[HSE06] Rb2CaSnO4 (Pbcn): calculated direct band gap = 4.18 eV